Simulation summary

r²SCAN run on Sr5AgZn4 (P4/mmm), (101) surface plane, 3.7 Å film finished: surface energy γ = 0.71 J m-2
r²SCAN run on Ta8Sn (I4/mmm), (110) surface plane, 20.8 Å film finished: surface energy γ = 3.01 J m-2
mBEEF run on BaPd2InAl (P4/nmm), (100) surface plane, 4.6 Å film (remark: doubtful: it includes the strain energy of another functional's geometry) finished: surface energy γ = 0.67 J m-2
GGA-PBEsol run on Nb4Au (C2/m), (100) surface plane, 13.4 Å film finished: surface energy γ = 3.31 J m-2
LDA run on Ag2S3 (Fdd2), (100) surface plane, 15.0 Å film (remark: doubtful: it includes the strain energy of another functional's geometry) finished: surface energy γ = 0.57 J m-2
SCAN+rVV10 run on BaGaAl (P4/nmm), (100) surface plane, 11.1 Å film (remark: doubtful: it includes the strain energy of another functional's geometry) finished: surface energy γ = 0.85 J m-2
r²SCAN run on Ta4W3 (Cm), (010) surface plane, 4.8 Å film finished: surface energy γ = 3.49 J m-2
HSE run on CdGa4Bi4S (R3m), (010) surface plane, 4.4 Å film (remark: doubtful: it includes the strain energy of another functional's geometry) finished: surface energy γ = 0.26 J m-2
vdW-DF3-opt1 run on WTaAs3 (C2/m), (001) surface, 8.0 Å film (remark: doubtful: it includes the strain energy of another functional's geometry) finished: surface energy γ = 1.42 J m-2
MACE-MPA-0 (machine-learned potential) run on Y3CoAl3Sn2 (P-62m), (10-10) surface plane, 6.2 Å film finished: surface energy γ = 0.97 J m-2
SCAN+rVV10 run on Sb4SeTe5 (Imm2), (100) surface plane, 6.5 Å film (remark: doubtful: it includes the strain energy of another functional's geometry) finished: surface energy γ = 0.36 J m-2
r²SCAN run on La2Ni3Si2 (C2/m), (100) surface plane, 9.5 Å film finished: surface energy γ = 1.17 J m-2
r²SCAN run on BaMg2Zn2Ge2 (R-3m), (11-20) surface plane, 6.7 Å film finished: surface energy γ = 0.57 J m-2
GGA-PBEsol run on TaMn2B4 (Immm), (010) surface, 6.2 Å film finished: surface energy γ = 3.83 J m-2
r2SCAN+rVV10 run on Mg2Cd3Se2Te3 (Imm2), (010) surface, 8.9 Å film (remark: doubtful: it includes the strain energy of another functional's geometry) finished: surface energy γ = 0.43 J m-2
r2SCAN+rVV10 run on LaAuCuGa2 (P4/nmm), (110) surface, 8.7 Å film finished: surface energy γ = 1.34 J m-2
r2SCAN+SOC run on Au2AgZn (R-3m), (11-20) surface plane, 13.1 Å film (remark: doubtful: it includes the strain energy of another functional's geometry) finished: surface energy γ = 1.06 J m-2
SevenNet-l3i5+D3(BJ) (machine-learned potential) run on NaTlO2 (I41/amd), (101) surface plane, 4.3 Å film finished: surface energy γ = 0.73 J m-2
GGA-PBEsol run on TmHg (Pm-3m), (110) surface plane, 7.8 Å film finished: surface energy γ = 0.90 J m-2
GGA-PBEsol run on Sc3RhNi2 (P4/mmm), (110) surface plane, 6.6 Å film finished: surface energy γ = 1.60 J m-2
GGA-PBEsol run on HfTiN2 (R-3m), (11-20) surface plane, 4.6 Å film finished: surface energy γ = 3.09 J m-2
SevenNet-0 (machine-learned potential) run on CoCu2Al4 (R-3m), (11-20) surface, 6.9 Å film finished: surface energy γ = 1.26 J m-2
LDA run on InTeS (Cmcm), (110) surface plane, 11.3 Å film finished: surface energy γ = 0.60 J m-2
EAM (force field) run on AgAl (Pmmn), (001) surface plane, 18.9 Å film finished: surface energy γ = 1.20 J m-2
MS1 run on Sc2Si3 (Fdd2), (100) surface plane, 4.5 Å film (remark: doubtful: it includes the strain energy of another functional's geometry) finished: surface energy γ = 1.10 J m-2
GGA-PBEsol run on Zr3RuRh2 (P-3m1), (10-10) surface plane, 8.0 Å film finished: surface energy γ = 1.95 J m-2
GGA-PBEsol run on ScZr2Au6 (C2/m), (100) surface, 8.6 Å film finished: surface energy γ = 1.96 J m-2
r²SCAN run on Ba3MnN3 (P63/m), (0001) surface plane, 5.4 Å film finished: surface energy γ = 0.48 J m-2
r²SCAN run on TlNO2 (P3121), (10-10) surface plane, 6.4 Å film finished: surface energy γ = 0.14 J m-2
r2SCAN+SOC run on Au3Zn (P-6m2), (11-20) surface, 8.7 Å film (remark: doubtful: it includes the strain energy of another functional's geometry) finished: surface energy γ = 0.93 J m-2
GGA-PBEsol run on Rb2CuCl2Br2 (Cmce), (001) surface, 3.6 Å film finished: surface energy γ = 0.13 J m-2
r²SCAN run on CuZn2Al (Pmmn), (100) surface plane, 6.4 Å film finished: surface energy γ = 0.85 J m-2